Simulation summary

cyclo[CCHCHCHCH] adsorbed on Si-terminated C54-TiSi2(111) precovered with 2.2 Ti(Cp) per nm², periodic surface cell of 1.82 square nanometres; rev-vdW-DF2 (remark: this method missed its lab check on clean surfaces); formation energy (against CH4(g) and H2(g)) 6.34 eV
cyclo[CH(Si)CHCHCHCH] adsorbed on Si-terminated NiSi2(111); RPBE//rev-vdW-DF2 (remark: the same calculation in rev-vdW-DF2 missed its lab check); formation energy (against SiH4(g), CH4(g) and H2(g)) 6.85 eV
Ni(cyclo[C(CHCH3)CHCHCHCH]) adsorbed on Al/Ni-terminated NiAl(110) precovered with 2.1 I per nm², periodic surface cell of 0.94 square nanometres; r2SCAN+rVV10//rev-vdW-DF2 (remark: the same calculation in rev-vdW-DF2 missed its lab check on clean surfaces); formation energy (against Ni(s), CH4(g) and H2(g)) 7.77 eV; change in adsorption energy from the clean surface (positive if weaker) -0.06 eV
Rh(cyclo[CCHCHCHCH])(C2H4)2* on the Rh(111) surface; rev-vdW-DF2 (remark: this method missed its lab check); formation energy (against Rh(s), CH4(g) and H2(g)) 7.77 eV
CH2N on the silicon-terminated IrSi(011) surface, Miller index referred to axes b < a < c; rev-vdW-DF2 (remark: this method missed its lab check); formation energy (against CH4(g), NH3(g) and H2(g)) 1.52 eV
one added water molecule (whole or as two hydroxyls) in amorphous Ga-Zn oxide (Ga:Zn = 2:1), at a site beside a void where it rests at charge 0 as two hydroxyls, with O bonded to Zn at 1.98 Å, Zn at 2.31 Å, and O bonded to Ga at 1.91 Å, Zn at 1.98 Å, Fermi level at the conduction band minimum, against water vapour; DD-PBE0 (remark: a learned potential made the glass; not checked against measurements, and a related check on crystals missed; without dispersion; one site in one model; includes a lasting rearrangement of the glass); formation energy (charge 0) -0.36 eV
oxygen interstitial close to the amorphous HfO2/amorphous InGaZn4O7 interface, 1.9 Å into the amorphous HfO2 from interface 1, bonded to 2 Hf + 1 O at charge +2, bonded to 4 Hf at charge -2, Fermi level at the VBM of amorphous InGaZn4O7, against O2 molecules; r²SCAN (remark: one site in one model; not checked against measurements); formation energy (charge +1) 0.35 eV; formation energy (charge 0) 0.62 eV; formation energy (charge -1) 1.67 eV; formation energy (charge -2) 2.32 eV
Rh(C2H4)2Cp adsorbed on Al/Rh-terminated RhAl(110); RPBE//rev-vdW-DF2 (remark: the same calculation in rev-vdW-DF2 missed its lab check); formation energy (against Rh(C2H4)2Cp(g)) 0.26 eV; formation energy (against Rh(s), CH4(g) and H2(g)) 11.61 eV
RuO(PhEt) adsorbed on Ru(10-15), PhEt: ethylbenzene; optB88-vdW//rev-vdW-DF2 (remark: the same calculation in rev-vdW-DF2 missed its lab check); formation energy (against Ru(s), CH4(g), H2O(g) and H2(g)) 4.76 eV
atomic P adsorbed on Ni-terminated δ-Ni2Si(100) (axes b < a < c); r2SCAN+rVV10//rev-vdW-DF2 (remark: the same calculation in rev-vdW-DF2 missed its lab check; the surface itself rearranges); formation energy (against PH3(g) and H2(g)) -1.37 eV
SiBr2N(CH3)2 on Si-terminated NbSi2(10-12); optB88-vdW//rev-vdW-DF2 (remark: the same calculation in rev-vdW-DF2 missed its lab check; some starts fell apart, so it may be short-lived); formation energy (against CH4(g), NH3(g), SiH4(g), HBr(g) and H2(g)) -1.95 eV
Ru(CH2C(CH)CH2)(CO)3 adsorbed on the Al-terminated RuAl(100) surface; rev-vdW-DF2 (remark: this method missed its lab check); formation energy (against Ru(s), CH4(g), H2O(g) and H2(g)) 7.63 eV
cyclo[C(CHCH)CHCHCHCH] surface species on iridium (211); RPBE//rev-vdW-DF2 (remark: the same calculation in rev-vdW-DF2 missed its lab check); formation energy (against CH4(g) and H2(g)) 7.98 eV
ScBr adsorbed on the Al/Sc termination of Al3Sc(111); rev-vdW-DF2 (remark: this method missed its lab check); formation energy (against Sc(s), HBr(g) and H2(g)) -2.36 eV
cyclo[CCCH2CCHCHCHCH]* on Al/Ir-terminated IrAl(110); rev-vdW-DF2 (remark: this method missed its lab check); formation energy (against CH4(g) and H2(g)) 9.56 eV
SiF adsorbed on Si-terminated Mo5Si3(110); rev-vdW-DF2 (remark: this method missed its lab check); formation energy (against HF(g), SiH4(g) and H2(g)) -1.66 eV
interstitial H near the interface of Al2O3 on GaN(0001), 2.0 Å into the amorphous Al2O3 from interface 2, the N face, (000-1), of GaN against Al2O3, bonded to 1 O at charge +1, bonded to 2 Al at charge -1, Fermi level at the VBM of GaN, against H2 molecules; r²SCAN (remark: one site in one model; not checked against measurements); formation energy (charge +1) -0.94 eV; formation energy (charge 0) 2.41 eV
vacant O site near the boundary between non-crystalline Al2O3 and non-crystalline SiO2, a-Al2O3, 3.7 Å from interface 1, 3-Al-bonded site, E_F at a-Al2O3 VBM, chemical potential from the O2 molecule; HSE06 (remark: one site in one model; includes a wider rearrangement of the stack; not converged with the cell's size; a lower structure may be missing; not checked against measurements); formation energy (charge +2) -0.75 eV
CH3CH adsorbate on Si-terminated RhSi(011) with the MnP structure (lattice axes b < a < c); rev-vdW-DF2 (remark: this method missed its lab check); formation energy (against CH4(g) and H2(g)) 1.43 eV
CNH2 adsorbed on Al-terminated Al3Ti(110); optB88-vdW//rev-vdW-DF2 (remark: the same calculation in rev-vdW-DF2 missed its lab check); formation energy (against CH4(g), NH3(g) and H2(g)) 1.61 eV
substitutional fluorine impurity (F_O) in low-density (5.53 g cm⁻³) amorphous InGaZnO4, mean over sites, Fermi level at the conduction band minimum, against ½F2 and ½O2; HISS (remark: a learned potential made the glass; not checked against measurements; some of its traps are shallow in r2SCAN, and may ionise in a larger cell); formation energy (charge -1) -0.03 eV
OH/W(110); RPBE//rev-vdW-DF2 (remark: the same calculation in rev-vdW-DF2 missed its lab check); formation energy (against H2O(g) and H2(g)) -0.78 eV
SiF2CH3 on Si-terminated Mo3Si(110); r2SCAN+rVV10//rev-vdW-DF2 (remark: the same calculation in rev-vdW-DF2 missed its lab check); formation energy (against CH4(g), SiH4(g), HF(g) and H2(g)) -3.15 eV
SiH2F/Mo(110); optB88-vdW//rev-vdW-DF2 (remark: the same calculation in rev-vdW-DF2 missed its lab check); formation energy (against HF(g), SiH4(g) and H2(g)) -3.14 eV
CH3CH2CH2CH on Si-terminated CoSi2(111); RPBE//rev-vdW-DF2 (remark: the same calculation in rev-vdW-DF2 missed its lab check); formation energy (against CH4(g) and H2(g)) 3.66 eV
N on O's site in amorphous In-Ga-Zn oxide (In:Ga:Zn = 1:2:1), at an O site originally bonded to Ga at 1.85 Å, Zn at 1.94 Å, In at 2.27 Å, Fermi level at the conduction band minimum, against ½N2 and ½O2; HISS (remark: a learned potential made the glass; not checked against measurements, and a related check on crystals missed; one site in one model); formation energy (charge +1) 6.68 eV; formation energy (charge -1) 3.67 eV
Ti(cyclo[CCHCHCHCH])Cp adsorbed on N/Ti-terminated TiN(100); r2SCAN+rVV10//rev-vdW-DF2 (remark: the same calculation in rev-vdW-DF2 missed its lab check); formation energy (against Ti(s), CH4(g) and H2(g)) 10.69 eV
tetragonal tungsten disilicide (space group I4/mmm, No. 139), neutral Si vacancy; r²SCAN (remark: not checked against measurements; may not be converged with the cell's size); formation energy (against bulk Si) 2.03 eV
Ni(NO)/Ni(111); rev-vdW-DF2 (remark: this method missed its lab check; a ligand is bound by another atom than usual); formation energy (against Ni(s), NH3(g), H2O(g) and H2(g)) 2.74 eV
SiBrI adsorbed on Sc/Si-terminated ScSi(010) (axes c < a < b); RPBE//rev-vdW-DF2 (remark: the same calculation in rev-vdW-DF2 missed its lab check; some starts fell apart, so it may be short-lived); formation energy (against HBr(g), SiH4(g), HI(g) and H2(g)) -2.57 eV
amorphous indium gallium oxide (In:Ga = 2:1 in atomic ratio) with interstitial fluorine, fluoride site in the -1 state, F–cation distances 2.19 Å (Ga), 2.25 Å (In), 2.32 Å (In), E_F at the CB edge, vs. ½F2; DD-PBE0 (remark: a learned potential made the glass; not checked against measurements; one site in one model); formation energy (charge -1) -3.06 eV
an N vacancy near the interface of SiO2 on Si3N4, 5.8 Å into the amorphous Si3N4 from interface 1, at a site bonded to 3 Si, Fermi level at the VBM of amorphous Si3N4, against N2 molecules; HISS (remark: one site in one model; includes a wider rearrangement of the stack; not checked against measurements); formation energy (charge +1) 0.76 eV; formation energy (charge 0) 2.99 eV; formation energy (charge -3) 15.42 eV